{"compound": "K", "space_group": "Im-3m", "system": "(111) surface, 12.1 Å film", "method": "DFT (PBEsol)", "E_vac − EF [eV]": 2.2, "measured": "K (bcc, Im-3m): work function = 2.22 eV (photoelectric)"}
{"compound": "SnGe2O6", "space_group": "C2/c, monoclinic", "system": "Ga_Sn center, 1/4 substitution", "method": "DFT (PBEsol)", "calculated widest DOS gap near the Fermi level EF [eV]": 2.486, "calculated electronic gap between occupied and empty levels [eV]": 0.000}
{"compound": "SnSi2GeO8", "space_group": "C2, monoclinic", "method": "r2SCAN meta-GGA", "conduction-band effective mass [m_0]": 0.60}
{"compound": "Sr3NbTi2O9", "space_group": "P4/mmm, tetragonal", "system": "La_Sr center (site 1 of 2), 1/6 substitution", "method": "DFT (PBE)", "a-axis length [Å]": 3.989, "c-axis lattice parameter [Å]": 11.95, "avg. dopant–NN distance (12 neighbors) [Å]": 2.781, "per-atom volume change ΔV/V0 [%]": 0.025}